| compound | symmetry | case | functional | surface energy γ [J m⁻²] |
|---|---|---|---|---|
| TiMoB2 | Amm2 | (001) surface | r2SCAN meta-GGA | 3.46 |